Relaxed structures from a DFT study of these cases:
- an O vacancy with added S near the interface of amorphous HfO2 on amorphous In2O3
- an O vacancy near the interface of amorphous HfO2 on amorphous In2O3

They can include metastable forms and reference structures, such as a clean host or a free molecule. Learned potentials proposed many of the starting structures, and made any amorphous part.

A periodic cell (Hf40In52O157S, charge +3, net moment 1 μB), relaxed in r2SCAN:
250
Lattice="11 0 0 0 11 0 0 0 26.2338" pbc="T T T"
O 10.909 9.483 0.017
Hf 5.397 5.458 0.132
Hf 7.748 8.194 0.226
O 9.535 7.169 0.278
O 5.849 9.484 0.253
O 10.976 4.572 0.441
O 1.112 0.844 0.532
In 9.837 0.205 0.622
O 3.814 6.501 0.594
In 1.754 5.722 0.676
O 7.733 0.859 0.754
O 2.744 3.698 0.974
O 2.811 9.693 1.115
In 5.729 0.359 1.381
In 0.792 2.883 1.352
In 4.351 8.33 1.435
O 3.805 1.303 1.6
O 8.687 9.365 1.711
O 6.573 7.471 1.84
O 9.944 1.954 1.863
O 5.597 4.641 1.929
In 10.688 8.363 1.924
In 7.971 2.805 1.965
O 1.453 7.299 2.128
In 2.137 0.173 2.423
O 6.124 2.049 2.648
In 4.236 3.119 2.675
O 8.423 4.716 2.746
O 1.105 4.788 2.901
O 0.194 10.239 3.071
In 6.726 5.83 3.2
O 5.574 10.189 3.244
O 1.389 1.974 3.259
In 7.375 9.052 3.316
O 4.199 7.583 3.419
In 10.213 5.308 3.561
In 2.38 6.483 3.792
O 10.033 7.435 3.772
In 10.331 1.414 3.882
O 8.295 1.992 4.082
O 3.573 4.529 4.203
In 6.358 0.946 4.531
O 2.62 10.636 4.517
In 1.67 3.584 4.632
O 7.199 7.395 4.558
O 4.342 2.002 4.664
O 10.52 3.414 4.796
In 4.148 9.172 4.789
O 7.834 10.351 4.89
In 0.769 9.615 5.023
O 6.477 4.818 5.117
O 2.202 8.086 5.311
In 8.351 3.488 5.554
O 9.23 5.418 5.603
O 1.374 5.574 5.587
O 10.659 0.464 5.695
In 9.119 7.456 5.705
In 4.856 3.676 5.84
In 3.18 0.909 6.158
O 6.708 2.332 6.244
O 5.042 10.749 6.214
In 6.144 6.568 6.251
O 1.82 2.564 6.487
O 4.617 7.995 6.525
O 10.395 8.912 6.504
In 8.939 10.499 6.617
In 10.828 4.821 6.9
In 2.623 6.751 6.98
O 4.481 5.38 7.182
O 7.584 7.801 7.169
In 0.266 1.54 7.509
O 9.64 3.078 7.454
O 4.251 2.398 7.551
O 1.832 10.895 7.636
In 5.982 1.193 7.812
In 5.635 9.25 7.897
O 7.348 10.507 7.99
O 1.631 4.98 8.149
O 10.155 6.448 8.08
O 10.032 0.09 8.407
O 7.41 5.109 8.498
O 1.736 7.685 8.607
In 0.372 9.274 8.576
In 2.865 3.457 8.67
In 8.358 7.064 8.986
O 4.649 10.867 9.047
In 5.483 5.493 9.128
O 5.766 7.573 9.19
In 8.519 3.428 9.305
O 1.389 2.118 9.389
O 7.03 1.765 9.51
In 2.633 0.309 9.618
In 0.617 6.059 9.616
O 9.584 8.77 9.671
In 8.507 10.87 9.929
O 4.151 4.333 10.072
O 10.214 4.49 10.088
O 1.404 9.898 10.463
O 9.379 1.887 10.738
O 6.643 10.041 10.847
In 5.561 0.872 10.867
In 0.24 2.938 11.043
O 7.188 3.858 11.139
O 7.84 7.324 11.071
O 3.573 1.31 11.243
In 5.786 8.156 11.213
O 3.81 7.24 11.346
O 0.532 7.112 11.411
O 1.702 4.605 11.478
S 6.975 5.371 11.676
In 9.676 8.244 11.773
In 2.106 8.486 11.804
In 3.705 5.251 11.963
O 9.033 10.292 11.984
In 8.205 2.493 12.428
O 6.644 1.152 12.579
O 0.85 1.737 12.731
In 0.407 5.541 12.918
In 2.977 2.256 13.045
O 9.986 3.96 13.013
O 4.485 3.673 13.112
O 5.877 8.663 13.225
In 10.482 0.008 13.284
O 0.237 9.068 13.262
In 7.239 10.251 13.255
O 9.655 6.893 13.427
O 3.156 9.028 13.488
O 9.274 1.601 14.018
In 8.492 5.289 14.006
O 7.256 3.496 14.202
O 1.564 3.961 14.192
O 4.011 6.037 14.162
O 3.644 1.003 14.548
Hf 0.091 2.68 14.64
O 8.792 9.381 14.632
O 6.669 5.979 14.739
Hf 4.549 8.086 14.728
O 0.803 6.443 14.783
In 2.26 10.411 14.756
Hf 5.351 4.306 14.878
O 0.53 0.568 15.09
Hf 10.498 8.11 15.085
O 6.91 0.339 15.168
O 9.604 3.723 15.631
Hf 2.438 5.517 15.569
Hf 7.92 2.133 15.669
O 1.248 8.858 15.706
O 3.56 3.818 15.902
O 6.199 8.434 15.856
O 3.891 9.741 16.006
O 9.061 6.401 16.142
Hf 4.91 0.586 16.184
O 5.894 2.591 16.237
O 3.363 7.188 16.329
Hf 8.084 10.021 16.49
O 9.16 0.798 16.581
O 0.828 2.481 16.594
Hf 7.031 6.817 16.609
O 5.609 5.301 16.832
O 10.036 9.283 16.873
Hf 0.104 0.752 17.405
Hf 9.338 4.716 17.379
O 1.773 5.045 17.394
Hf 2.257 8.498 17.415
O 8.036 3.172 17.511
O 6.248 10.697 17.475
O 3.629 1.122 17.586
Hf 2.557 3.092 17.66
O 7.851 8.331 17.786
O 1.496 10.372 17.899
Hf 6.23 3.924 18.075
O 0.658 7.452 18.129
O 7.645 5.561 18.314
O 4.391 3.349 18.559
O 10.623 4.434 18.801
Hf 9.92 8.59 18.836
O 8.489 10.351 18.792
O 1.502 1.653 18.919
O 10.094 1.522 19.029
Hf 6.57 9.64 19.125
O 3.185 9.005 19.199
Hf 2.927 0.112 19.386
Hf 1.223 5.802 19.404
O 5.843 7.781 19.367
O 2.131 3.858 19.638
O 3.16 6.247 19.594
O 9.057 7.157 19.906
O 4.966 10.683 19.9
Hf 0.241 2.894 20.145
O 6.091 4.444 20.117
Hf 7.129 6.376 20.292
O 10.492 9.863 20.263
Hf 8.944 0.557 20.418
Hf 4.073 3.607 20.528
O 7.197 1.751 20.561
Hf 4.039 7.638 20.55
O 0.513 7.382 20.668
O 3.648 1.645 20.793
O 7.197 10.182 21.042
O 0.301 4.873 21.194
O 1.93 10.693 21.194
O 9.579 2.443 21.325
O 8.442 5.079 21.287
Hf 5.633 0.719 21.542
O 5.488 6.661 21.603
Hf 7.463 3.426 21.817
Hf 0.852 9.054 21.754
Hf 9.898 6.487 21.855
O 1.083 2.416 21.99
O 3.201 4.692 21.964
O 7.822 7.541 22
O 5.371 2.795 22.145
O 2.786 7.981 22.085
O 9.325 0.08 22.362
O 10.019 8.483 22.654
O 4.258 10.843 22.707
Hf 2.484 1.009 22.81
Hf 8.057 9.518 22.882
Hf 1.313 4.396 23.039
O 6.493 4.723 23.196
Hf 10.238 1.726 23.28
O 0.564 6.382 23.273
O 6.775 0.257 23.474
O 8.214 2.683 23.475
Hf 6.614 6.722 23.472
Hf 4.453 4.333 23.561
O 6.209 8.749 23.691
O 0.824 0.522 23.802
O 2.975 2.78 23.793
O 1.18 8.967 23.836
O 9.078 6.262 23.912
O 10.747 3.601 24.02
Hf 2.659 7.26 24.06
O 4.68 6.316 24.174
O 2.532 5.194 24.466
Hf 5.054 10.254 24.525
Hf 10.483 7.838 24.702
O 3.162 0.387 24.838
O 8.619 9.027 24.81
O 3.555 8.864 24.935
O 9.365 1.05 25.007
Hf 7.444 1.721 25.081
In 9.406 4.718 25.331
O 4.971 3.768 25.442
Hf 1.805 10.06 25.55
O 5.501 1.078 25.562
O 6.902 6.541 25.572
O 1.291 7.324 25.619
In 3.523 2.194 25.862
O 7.877 3.509 26.116

A periodic cell (Hf40In52O157S, charge +2), relaxed in r2SCAN:
250
Lattice="11 0 0 0 11 0 0 0 26.2338" pbc="T T T"
O 10.909 9.494 0.015
Hf 5.377 5.465 0.098
O 9.537 7.202 0.311
Hf 7.757 8.212 0.256
O 5.836 9.508 0.255
O 10.963 4.548 0.378
O 1.088 0.87 0.533
O 3.796 6.511 0.564
In 9.826 0.213 0.654
In 1.733 5.698 0.679
O 7.718 0.868 0.762
O 2.72 3.698 0.977
O 2.789 9.718 1.111
In 5.714 0.38 1.395
In 0.744 2.895 1.382
In 4.329 8.345 1.397
O 3.786 1.32 1.603
O 8.708 9.408 1.732
O 9.902 1.952 1.915
O 5.589 4.68 1.902
O 6.582 7.561 1.868
In 10.715 8.381 1.933
In 7.943 2.853 1.97
O 1.472 7.286 2.111
In 2.118 0.199 2.427
O 6.098 2.083 2.638
In 4.223 3.165 2.654
O 8.417 4.787 2.685
O 1.027 4.756 2.842
O 0.23 10.221 3.065
In 6.721 5.909 3.161
O 1.324 1.966 3.282
O 5.592 10.251 3.284
O 4.208 7.627 3.382
In 7.418 9.146 3.369
In 10.188 5.354 3.559
In 2.392 6.518 3.783
O 10.14 7.483 3.815
In 10.25 1.469 3.961
O 8.231 2.121 4.106
O 3.488 4.605 4.14
O 7.342 7.445 4.549
O 2.65 10.668 4.53
In 6.326 1.038 4.569
O 4.273 2.116 4.644
In 1.627 3.605 4.597
In 4.184 9.213 4.765
O 10.485 3.457 4.852
O 7.864 10.49 4.91
O 6.369 4.917 4.999
In 0.806 9.645 5.019
O 2.274 8.1 5.325
O 9.187 5.468 5.548
O 1.264 5.613 5.523
In 8.208 3.622 5.561
O 10.609 0.445 5.715
In 4.76 3.821 5.81
In 9.247 7.485 5.765
In 3.171 0.988 6.157
O 6.585 2.501 6.237
In 6.268 6.696 6.215
O 5.091 10.933 6.229
O 1.734 2.572 6.441
O 4.823 8.161 6.467
O 10.553 8.922 6.542
In 8.897 10.382 6.709
In 10.757 4.77 6.841
In 2.498 6.707 6.95
O 4.287 5.51 7.084
O 7.807 8.329 7.126
In 0.24 1.542 7.497
O 4.142 2.529 7.535
O 9.53 3.096 7.464
O 7.161 5.6 7.749
O 1.876 10.934 7.655
In 5.748 9.455 7.824
In 5.92 1.423 7.865
O 1.493 4.946 8.118
O 10 6.385 8.063
O 7.376 10.841 8.139
O 10.083 0.087 8.441
O 1.683 7.634 8.601
In 0.465 9.326 8.568
In 2.795 3.52 8.756
In 5.44 5.61 8.937
In 8.239 7.2 8.955
O 5.92 7.722 9.115
O 4.703 10.991 9.078
In 8.543 3.474 9.318
O 1.351 2.117 9.41
O 6.742 2.307 9.54
In 2.68 0.358 9.649
In 0.499 6.066 9.576
O 9.654 8.781 9.633
O 4.119 4.52 10.002
In 8.598 10.916 9.991
O 10.209 4.475 10.158
O 7.229 5.046 10.163
O 1.525 9.856 10.456
O 9.24 1.937 10.724
In 5.599 1.13 10.919
O 6.63 10.238 10.956
In 0.23 2.87 11.123
O 7.854 7.53 11.143
In 5.761 8.341 11.104
O 3.583 1.438 11.245
O 3.91 7.262 11.256
O 0.586 7.058 11.419
O 1.699 4.539 11.534
S 6.795 4.658 11.706
In 9.839 8.324 11.698
In 2.188 8.434 11.823
In 3.677 5.244 11.963
O 9.108 10.312 11.973
O 6.746 1.319 12.599
In 8.264 2.759 12.571
O 0.894 1.563 12.759
O 10.188 3.701 12.935
In 0.236 5.475 12.906
In 2.947 2.252 13.112
In 7.544 6.636 13.085
O 4.463 3.655 13.177
O 6.148 8.467 13.184
O 0.362 9.038 13.248
In 7.273 10.361 13.199
O 9.562 6.949 13.362
In 10.451 10.917 13.429
O 3.353 8.992 13.466
O 9.254 1.551 14.047
O 3.781 6.082 14.017
O 1.603 3.861 14.226
O 7.226 3.53 14.38
O 3.663 0.925 14.561
Hf 0.119 2.587 14.643
O 8.876 9.41 14.578
O 6.305 6.159 14.677
In 2.297 10.304 14.724
O 0.699 6.327 14.771
Hf 4.635 7.951 14.751
Hf 5.387 4.203 14.925
Hf 10.485 8.015 15.105
O 6.908 0.281 15.154
O 0.565 0.474 15.162
Hf 2.404 5.45 15.505
Hf 7.954 2.111 15.7
O 9.698 3.548 15.712
O 1.275 8.744 15.687
O 6.345 8.459 15.82
O 3.584 3.8 15.93
O 3.909 9.641 16.044
Hf 4.927 0.53 16.203
O 9.054 6.424 16.178
O 5.9 2.491 16.327
O 3.451 7.091 16.31
Hf 8.077 9.954 16.479
O 9.181 0.707 16.598
O 0.922 2.406 16.606
Hf 7.1 6.782 16.622
O 5.734 5.208 16.811
O 9.999 9.127 16.857
Hf 9.376 4.678 17.309
Hf 0.14 0.725 17.412
O 1.779 5.017 17.376
Hf 2.336 8.453 17.385
O 8.079 3.128 17.547
O 6.274 10.664 17.492
O 3.64 1.071 17.606
Hf 2.584 3.067 17.665
O 7.802 8.286 17.841
O 1.495 10.303 17.896
Hf 6.287 3.86 18.112
O 0.714 7.424 18.122
O 7.671 5.526 18.336
O 4.419 3.325 18.57
O 10.631 4.414 18.776
O 8.523 10.294 18.802
O 1.513 1.606 18.95
Hf 9.969 8.548 18.857
O 10.1 1.503 19.03
Hf 6.59 9.608 19.141
O 3.203 8.962 19.203
Hf 2.935 0.072 19.386
Hf 1.234 5.775 19.375
O 5.834 7.763 19.412
O 2.138 3.829 19.63
O 3.177 6.205 19.596
O 9.074 7.139 19.924
O 4.973 10.659 19.907
Hf 0.24 2.876 20.132
O 6.11 4.42 20.142
Hf 7.142 6.353 20.288
O 10.52 9.85 20.272
Hf 8.955 0.536 20.411
Hf 4.08 3.586 20.525
O 7.202 1.74 20.555
O 0.514 7.377 20.647
Hf 4.042 7.595 20.568
O 3.659 1.624 20.798
O 7.206 10.178 21.049
O 0.308 4.863 21.179
O 1.949 10.661 21.209
O 9.581 2.429 21.324
O 8.447 5.07 21.316
Hf 5.636 0.704 21.537
O 5.495 6.616 21.621
Hf 7.47 3.411 21.824
Hf 0.862 9.033 21.761
Hf 9.909 6.476 21.856
O 1.085 2.396 21.979
O 3.204 4.678 21.955
O 7.822 7.538 22.002
O 2.787 7.953 22.103
O 5.378 2.784 22.151
O 9.33 0.066 22.361
O 10.023 8.472 22.661
O 4.266 10.837 22.712
Hf 2.491 1 22.803
Hf 8.058 9.507 22.888
Hf 1.32 4.385 23.021
O 6.509 4.705 23.229
Hf 10.241 1.707 23.28
O 0.563 6.371 23.262
O 6.782 0.246 23.485
O 8.223 2.668 23.482
Hf 6.627 6.714 23.478
Hf 4.458 4.324 23.55
O 6.203 8.741 23.689
O 0.831 0.509 23.806
O 2.971 2.775 23.783
O 1.179 8.953 23.849
O 9.072 6.263 23.925
O 10.744 3.591 23.984
Hf 2.656 7.251 24.083
O 4.688 6.304 24.182
O 2.536 5.185 24.452
Hf 5.055 10.253 24.533
Hf 10.476 7.835 24.716
O 3.163 0.391 24.835
O 8.614 9.027 24.817
O 9.372 1.046 25.021
O 3.548 8.864 24.951
Hf 7.441 1.704 25.087
In 9.389 4.676 25.289
O 4.948 3.761 25.437
Hf 1.79 10.082 25.542
O 5.492 1.082 25.562
O 6.896 6.566 25.594
O 1.269 7.293 25.622
In 3.498 2.199 25.862
O 7.857 3.503 26.106

A periodic cell (Hf40In52O157S, charge +1, net moment 1 μB), relaxed in r2SCAN:
250
Lattice="11 0 0 0 11 0 0 0 26.2338" pbc="T T T"
O 10.888 9.481 0.018
Hf 7.725 8.163 0.198
Hf 5.605 5.445 0.323
O 9.531 7.144 0.254
O 5.86 9.461 0.251
O 0.009 4.572 0.396
In 1.833 5.693 0.507
In 9.847 0.231 0.607
O 1.077 0.797 0.584
O 3.93 6.436 0.55
O 7.732 0.88 0.737
O 2.727 3.664 0.995
O 2.822 9.616 1.144
In 5.732 0.315 1.387
In 0.769 2.9 1.415
In 4.384 8.267 1.456
O 3.777 1.236 1.592
O 6.542 7.214 1.702
O 8.662 9.326 1.68
O 9.916 1.974 1.886
In 10.698 8.282 1.896
In 7.921 2.805 2.024
O 5.58 4.572 2.103
O 1.471 7.171 2.075
In 2.131 0.098 2.462
O 6.086 1.977 2.664
In 4.184 3.024 2.694
O 0.972 4.672 2.912
O 8.203 4.611 3.139
O 0.198 10.127 3.07
O 5.6 10.071 3.202
O 1.361 1.887 3.294
In 7.468 9.046 3.33
O 4.274 7.396 3.426
In 6.426 5.906 3.476
In 10.127 5.297 3.619
In 2.348 6.351 3.756
O 9.971 7.415 3.759
In 10.294 1.353 3.902
O 8.248 1.853 4.062
O 3.48 4.436 4.175
In 6.308 0.843 4.55
O 2.655 10.456 4.516
O 7.116 7.5 4.592
O 4.296 1.898 4.652
In 1.561 3.52 4.655
O 10.409 3.351 4.804
In 4.21 8.95 4.879
O 7.833 10.313 4.941
In 0.755 9.468 5.021
O 2.222 7.941 5.269
In 8.205 3.513 5.368
O 6.328 4.917 5.407
O 1.23 5.504 5.54
O 10.705 0.373 5.685
O 9.147 5.397 5.654
In 8.917 7.425 5.734
In 4.738 3.598 5.828
In 3.154 0.765 6.143
O 6.647 2.301 6.195
O 5.062 10.608 6.194
O 1.81 2.468 6.445
O 10.318 8.813 6.48
In 8.974 10.496 6.624
O 4.584 7.834 6.693
In 10.697 4.747 6.912
In 2.538 6.604 6.969
In 5.951 6.215 7.106
O 4.103 5.09 7.251
O 7.499 7.724 7.303
O 9.597 2.918 7.391
In 0.302 1.461 7.521
O 4.173 2.246 7.504
O 1.842 10.801 7.636
In 5.933 1.195 7.808
In 5.716 9.209 7.924
O 7.38 10.662 8.013
O 1.447 4.862 8.108
O 10.015 6.338 8.154
O 10.095 10.971 8.418
In 2.855 3.477 8.535
O 1.592 7.552 8.53
O 7.19 4.968 8.591
In 0.319 9.146 8.624
O 4.619 10.814 9.022
In 8.289 6.896 9.132
In 8.579 3.292 9.205
O 5.911 7.446 9.165
O 1.39 2.061 9.366
O 6.584 2.192 9.565
In 0.55 5.933 9.646
In 2.558 0.229 9.657
O 9.45 8.691 9.711
O 10.141 4.338 9.986
In 8.614 10.702 9.957
In 5.917 4.184 10.074
O 3.958 4.095 10.198
O 1.318 9.804 10.491
O 9.222 1.74 10.628
S 3.857 7.311 10.632
O 6.723 9.93 10.586
In 5.479 0.611 10.856
In 0.189 2.882 11.036
O 3.539 1.136 11.323
O 1.478 4.584 11.286
O 7.9 6.957 11.299
O 0.34 7.109 11.317
In 6.101 8.071 11.271
O 7.467 4.185 11.411
In 9.637 8.215 11.837
In 3.374 5.238 11.966
In 1.911 8.438 12.055
O 8.989 10.235 12.07
In 8.101 2.425 12.368
O 6.598 1.015 12.498
O 0.828 1.676 12.686
O 10.003 3.967 12.906
In 3.011 2.272 13.031
O 4.456 3.803 13.043
In 8.216 5.393 13.038
In 0.379 5.601 12.99
O 2.26 6.538 13.221
O 5.943 8.735 13.208
O 0.205 9.034 13.288
In 10.488 10.982 13.333
O 3.247 9.248 13.444
In 7.293 10.276 13.442
O 9.637 6.883 13.492
O 9.265 1.61 13.949
O 7.207 3.448 14.099
O 1.632 3.898 14.062
O 4.45 6.154 14.349
O 3.679 1.117 14.604
Hf 0.094 2.725 14.572
O 7.053 5.924 14.66
Hf 4.56 8.202 14.727
O 8.814 9.39 14.749
Hf 5.45 4.419 14.828
In 2.296 10.508 14.793
O 0.539 0.624 15.088
O 0.57 6.261 15.144
O 6.951 0.443 15.206
Hf 10.493 8.019 15.217
Hf 2.509 5.654 15.383
Hf 7.971 2.292 15.643
O 9.65 3.717 15.61
O 1.253 8.893 15.656
O 3.605 3.953 15.837
O 6.213 8.473 15.807
O 3.903 9.849 16.061
Hf 4.956 0.71 16.214
O 3.334 7.308 16.249
O 5.949 2.682 16.282
O 9.231 6.662 16.372
O 0.897 2.558 16.536
Hf 7.17 6.897 16.483
O 9.203 0.935 16.578
Hf 8.154 10.17 16.561
O 5.733 5.412 16.731
O 10.121 9.483 16.959
Hf 9.438 4.829 17.267
O 1.884 5.174 17.341
Hf 0.144 0.854 17.387
Hf 2.283 8.605 17.376
O 8.091 3.306 17.49
O 6.269 10.777 17.491
O 3.715 1.254 17.632
Hf 2.592 3.262 17.589
O 7.864 8.454 17.778
O 1.587 10.505 17.818
Hf 6.284 4.048 18.027
O 0.691 7.568 18.114
O 7.682 5.671 18.273
O 4.41 3.548 18.524
O 10.673 4.521 18.741
Hf 9.959 8.674 18.841
O 8.498 10.463 18.818
O 1.526 1.764 18.893
O 10.122 1.604 19.038
Hf 6.593 9.724 19.133
O 3.194 9.107 19.173
Hf 1.256 5.894 19.334
Hf 2.958 0.23 19.35
O 5.862 7.881 19.353
O 2.151 3.964 19.62
O 3.187 6.333 19.588
O 9.072 7.248 19.916
O 4.977 10.752 19.92
Hf 0.268 2.991 20.115
O 6.149 4.509 20.102
Hf 7.164 6.449 20.227
O 10.524 9.962 20.258
Hf 8.966 0.656 20.43
Hf 4.1 3.723 20.502
Hf 4.058 7.75 20.503
O 7.219 1.838 20.589
O 0.524 7.482 20.624
O 3.699 1.756 20.752
O 7.206 10.274 21.062
O 0.306 4.962 21.165
O 1.954 10.8 21.184
O 9.602 2.536 21.334
O 8.453 5.17 21.288
Hf 5.638 0.819 21.536
O 5.498 6.716 21.512
Hf 0.875 9.147 21.729
Hf 7.466 3.527 21.827
Hf 9.925 6.567 21.826
O 1.12 2.517 21.968
O 3.211 4.75 21.985
O 7.821 7.622 22.005
O 2.807 8.116 22.035
O 5.386 2.886 22.154
O 9.331 0.162 22.375
O 10.036 8.561 22.637
O 4.272 10.966 22.73
Hf 2.472 1.088 22.817
Hf 8.068 9.586 22.879
Hf 1.329 4.476 23.003
O 6.479 4.813 23.198
O 0.677 6.496 23.197
Hf 10.239 1.823 23.279
Hf 6.499 6.829 23.383
O 6.8 0.349 23.521
O 8.213 2.802 23.514
Hf 4.459 4.404 23.605
O 6.185 8.859 23.643
O 0.808 0.632 23.785
O 3.014 2.829 23.818
O 1.183 9.069 23.817
O 9.235 6.306 23.892
O 10.764 3.693 23.989
O 4.575 6.445 23.962
Hf 2.651 7.33 23.982
O 2.504 5.245 24.513
Hf 5.038 10.318 24.526
Hf 10.496 7.892 24.673
O 8.608 9.039 24.804
O 3.128 0.415 24.873
O 3.561 8.91 24.907
O 9.371 1.155 25.023
Hf 7.439 1.782 25.089
In 9.411 4.774 25.331
O 6.894 6.572 25.437
O 4.992 3.875 25.5
O 5.49 1.128 25.592
O 1.32 7.415 25.6
Hf 1.82 10.041 25.596
In 3.546 2.227 25.872
O 7.831 3.626 26.198

A periodic cell (Hf40In52O157S, charge +1, net moment 1 μB), relaxed in r2SCAN:
250
Lattice="11 0 0 0 11 0 0 0 26.2338" pbc="T T T"
O 10.882 9.481 0.011
O 9.524 7.134 0.232
Hf 7.718 8.175 0.204
O 5.859 9.471 0.215
Hf 5.515 5.503 0.278
O 0.006 4.576 0.417
In 9.851 0.232 0.593
O 1.089 0.807 0.553
In 1.797 5.719 0.598
O 3.86 6.497 0.55
O 7.747 0.855 0.72
O 2.734 3.677 0.974
O 2.812 9.643 1.114
In 5.744 0.329 1.362
In 0.788 2.896 1.402
In 4.371 8.31 1.484
O 3.791 1.25 1.571
O 6.491 7.262 1.688
O 8.655 9.299 1.69
O 9.935 1.963 1.856
In 10.69 8.317 1.913
In 7.956 2.816 1.998
O 5.563 4.592 2.028
O 1.457 7.229 2.121
In 2.144 0.112 2.447
O 6.111 2.006 2.615
In 4.198 3.041 2.675
O 1.042 4.715 2.898
O 8.306 4.708 2.863
O 0.192 10.167 3.08
O 5.6 10.089 3.159
O 1.385 1.904 3.274
In 7.42 9.019 3.325
In 6.564 5.834 3.365
O 4.221 7.454 3.425
In 10.159 5.271 3.577
O 9.97 7.397 3.729
In 2.356 6.39 3.801
In 10.306 1.336 3.871
O 8.27 1.915 4.041
O 3.516 4.424 4.18
In 6.359 0.862 4.491
O 2.669 10.47 4.478
O 4.344 1.869 4.616
In 1.586 3.536 4.65
O 7.092 7.431 4.564
O 10.436 3.347 4.73
In 4.204 8.959 4.894
O 7.86 10.313 4.9
In 0.79 9.516 5.047
O 6.437 4.787 5.249
O 2.236 7.975 5.345
In 8.317 3.442 5.516
O 9.21 5.392 5.64
O 1.301 5.513 5.572
In 8.966 7.433 5.642
O 10.679 0.39 5.685
In 4.805 3.554 5.796
In 3.171 0.779 6.093
O 6.693 2.229 6.189
O 5.075 10.558 6.184
O 1.829 2.492 6.447
O 10.359 8.798 6.484
In 8.97 10.45 6.626
O 4.632 7.758 6.674
In 6.102 6.199 6.821
In 10.775 4.856 6.959
In 2.651 6.619 7.026
O 4.255 5.053 7.223
O 7.557 7.747 7.184
O 9.676 2.987 7.381
In 0.32 1.451 7.505
O 4.199 2.189 7.487
O 1.854 10.794 7.55
In 5.944 1.061 7.735
In 5.755 9.115 7.911
O 1.564 4.947 8.145
O 7.419 10.557 8.061
O 7.298 4.98 8.278
O 10.089 6.383 8.255
O 10.115 10.944 8.415
In 2.912 3.481 8.478
O 1.72 7.596 8.631
In 0.32 9.113 8.582
O 4.67 10.715 9.04
In 8.239 6.963 9.062
In 8.743 3.336 9.244
O 1.476 2.065 9.339
O 6.091 7.594 9.317
O 6.561 2.14 9.403
In 2.651 0.229 9.528
In 5.967 4.212 9.653
In 0.653 5.996 9.708
O 9.484 8.647 9.805
O 10.421 4.297 9.999
In 8.634 10.695 9.98
O 4.047 4.229 10.126
O 1.355 9.876 10.403
O 9.363 1.737 10.617
In 5.539 0.829 10.801
O 7.584 3.942 10.949
O 6.718 10.113 10.853
In 0.355 2.82 11.05
In 5.675 8.281 11.231
O 3.556 1.15 11.254
O 3.758 7.339 11.39
O 1.705 4.678 11.504
S 7.611 6.052 11.464
O 0.509 7.135 11.465
In 2.039 8.569 11.84
In 3.669 5.345 11.899
O 7.652 7.731 11.907
In 9.715 8.286 11.929
O 9.047 10.341 12.082
In 8.189 2.489 12.299
O 6.583 1.228 12.533
O 0.965 1.812 12.802
In 3.088 2.264 12.954
O 10.084 3.965 12.953
In 0.471 5.591 13
O 4.482 3.796 13.077
O 5.627 8.988 13.231
In 7.19 10.318 13.216
O 0.24 9.103 13.336
O 9.754 6.9 13.584
O 3.036 9.05 13.558
In 10.302 10.936 13.604
In 8.486 5.265 13.711
O 9.271 1.716 13.981
O 7.229 3.527 14.092
O 4.129 6.139 14.238
O 1.563 4.116 14.278
O 3.664 1.09 14.554
Hf 0.131 2.775 14.61
O 8.848 9.483 14.684
Hf 5.39 4.412 14.848
O 6.862 5.976 14.76
O 0.932 6.587 14.833
Hf 4.511 8.218 14.765
In 2.252 10.52 14.758
O 6.931 0.442 15.155
O 0.535 0.665 15.158
Hf 10.539 8.101 15.209
Hf 7.934 2.266 15.616
O 9.608 3.85 15.573
Hf 2.517 5.612 15.606
O 6.229 8.488 15.807
O 1.245 8.993 15.771
O 3.605 3.892 15.911
O 3.89 9.859 16.033
Hf 4.926 0.698 16.175
O 5.917 2.703 16.214
O 9.223 6.614 16.312
O 3.379 7.305 16.388
Hf 8.098 10.163 16.515
O 9.166 0.934 16.558
O 0.825 2.586 16.608
Hf 7.113 6.912 16.568
O 5.634 5.432 16.799
O 10.075 9.494 16.942
Hf 9.383 4.821 17.338
Hf 0.108 0.835 17.413
O 1.805 5.137 17.411
Hf 2.267 8.608 17.442
O 8.044 3.293 17.467
O 6.243 10.783 17.461
O 3.651 1.234 17.588
Hf 2.569 3.181 17.66
O 7.864 8.457 17.779
O 1.526 10.486 17.938
Hf 6.239 4.04 18.039
O 0.658 7.551 18.123
O 7.66 5.658 18.289
O 4.404 3.464 18.561
O 10.636 4.521 18.789
Hf 9.925 8.686 18.836
O 8.469 10.48 18.797
O 1.512 1.756 18.927
O 10.099 1.613 19.036
Hf 6.569 9.741 19.125
O 3.216 9.118 19.212
Hf 2.943 0.222 19.394
Hf 1.228 5.889 19.398
O 5.859 7.885 19.358
O 2.145 3.954 19.648
O 3.158 6.351 19.581
O 9.061 7.245 19.903
O 4.984 10.802 19.899
Hf 0.251 2.986 20.142
O 6.121 4.519 20.1
Hf 7.146 6.456 20.259
O 10.486 9.953 20.266
Hf 8.948 0.65 20.427
Hf 4.093 3.701 20.537
Hf 4.048 7.733 20.535
O 7.207 1.836 20.577
O 0.516 7.474 20.653
O 3.653 1.746 20.8
O 7.199 10.262 21.048
O 0.302 4.956 21.186
O 1.93 10.785 21.191
O 9.589 2.53 21.33
O 8.449 5.16 21.273
O 5.491 6.721 21.539
Hf 5.645 0.808 21.56
Hf 7.465 3.517 21.821
Hf 9.906 6.563 21.844
Hf 0.857 9.141 21.753
O 1.097 2.509 21.987
O 3.208 4.764 21.983
O 7.82 7.612 21.995
O 2.79 8.088 22.057
O 5.381 2.873 22.15
O 9.321 0.159 22.368
O 10.022 8.557 22.644
O 4.258 10.93 22.708
Hf 2.478 1.084 22.82
Hf 8.059 9.586 22.878
Hf 1.319 4.468 23.035
O 6.477 4.806 23.177
O 0.633 6.476 23.23
Hf 10.237 1.816 23.279
Hf 6.54 6.812 23.416
O 6.781 0.332 23.481
O 8.204 2.763 23.482
Hf 4.454 4.411 23.606
O 6.181 8.84 23.629
O 0.809 0.609 23.781
O 3.002 2.836 23.808
O 1.172 9.047 23.827
O 9.173 6.306 23.879
O 10.744 3.689 24.004
O 4.611 6.432 24.034
Hf 2.647 7.32 24.022
O 2.515 5.244 24.503
Hf 5.038 10.304 24.52
Hf 10.485 7.884 24.685
O 8.592 9.039 24.799
O 3.139 0.426 24.85
O 3.549 8.919 24.898
O 9.372 1.125 24.999
Hf 7.448 1.782 25.089
In 9.407 4.806 25.364
O 4.992 3.877 25.486
O 6.911 6.554 25.458
O 5.499 1.129 25.561
O 1.301 7.39 25.611
Hf 1.809 10.071 25.581
In 3.555 2.233 25.865
O 7.871 3.573 26.146
